DFT results

Task: estimate the DFT-LDA result for BiSbIn2O6 (R3, #146).
Answer: average high-frequency dielectric constant 5.672, directionally averaged long-wavelength refractive index 2.381 and signed birefringence (nε − nω) -0.111

Task: estimate the DFT (PBEsol) result for Zn2LaPtGa (I4mm, #107).
Answer: ρ0 × λ (∥ c) 12.45 10⁻¹⁶ Ω m²